With r2SCAN with half a core hole, we obtain for an O atom (of a hydroxyl; neighbours Zn at 2.08 Å (which has 4 O), Zn at 2.08 Å (5 O), In at 2.18 Å (5 O); H at 0.988 Å; 0.99 Å from the defect) at interstitial H (charge +1; as a hydroxyl; nearest metals Zn at 2.5 Å, Zn at 2.6 Å, Ga at 2.7 Å, In at 2.7 Å and In at 2.9 Å) in amorphous In-Ga-Zn-O (In:Ga:Zn = 2:2:1) (remark: such values missed their lab check; a learned potential made the glass) a shift in the O K-edge absorption threshold with respect to the same atom without the defect of 2.47 eV and an O K-edge XAS centroid shift vs. the same atom in the defect-free structure of 1.54 eV. Calculations on an O atom (neighbours Ga at 1.90 Å (which has 4 O), Ga at 1.91 Å (4 O), Zn at 1.95 Å (4 O), Zn at 2.27 Å (4 O); 1.59 Å from the defect) at an O vacancy (charge +2; the missing O was bonded to 1 In, 1 Ga and 2 Zn; nearest metals Zn at 2.1 Å, Zn at 2.3 Å, Ga at 2.3 Å, In at 2.6 Å and Ga at 2.9 Å) in amorphous In-Ga-Zn oxide (In:Ga:Zn = 1:1:4) with r2SCAN with half a core hole (remark: such values missed their lab check; a learned potential made the glass) yield a shift in the O K-edge absorption threshold with respect to the same atom without the defect of 0.44 eV and an O K-edge XAS centroid shift vs. the same atom in the defect-free structure of -0.32 eV. Calculations on an O atom (of a hydroxyl; neighbours Zn at 1.97 Å (which has 4 O), Zn at 2.09 Å (4 O), Zn at 2.22 Å (5 O); H at 0.993 Å; 0.99 Å from the defect) at interstitial H (charge +1; as a hydroxyl; nearest metals Zn at 2.3 Å, Zn at 2.4 Å, Zn at 2.5 Å, Zn at 2.5 Å and Zn at 2.8 Å) in amorphous In-Zn oxide (In:Zn = 1:5) with r2SCAN with half a core hole (remark: such values missed their lab check; a learned potential made the glass) yield a shift in the O K-edge absorption threshold with respect to the same atom without the defect of 1.43 eV and an O K-edge XAS centroid shift vs. the same atom in the defect-free structure of 1.30 eV. With r2SCAN with a full core hole, we obtain for an O atom (neighbours In at 2.04 Å (which has 5 O), In at 2.12 Å (6 O), In at 2.23 Å (6 O), Zn at 2.25 Å (5 O); 3.05 Å from the defect) at an O vacancy (charge +2; the missing O was bonded to 2 In, 1 Ga and 1 Zn; nearest metals In at 2.3 Å, Zn at 2.5 Å, Ga at 2.8 Å, In at 2.8 Å and Ga at 3.0 Å) in amorphous In-Ga-Zn-O (In:Ga:Zn = 1:1:2) (remark: such values missed their lab check; a learned potential made the glass) a shift in the O K-edge absorption threshold with respect to the same atom without the defect of -0.49 eV and an O K-edge XAS centroid shift vs. the same atom in the defect-free structure of 0.07 eV.